DFT results

Formula, Space group, Functional, Harmonic heat capacity per volume at 298 K by r2SCAN [MJ/(m³·K)]
O4SV5, "P6_3/mmc, hexagonal", "derived from harmonic phonons (r2SCAN, with PBEsol+U's Born charges)", 3.14
CCa2F2O3, "Pbcn, orthorhombic", DFT-r2SCAN, 2.58